Calculated properties

compound; symmetry; functional; enthalpy of mixing ΔH_mix from the Cmmm end members WPt6Cu5 and WNi6Cu5 [meV atom⁻¹]
WNi5PtCu5; Cm; r2SCAN; -3.531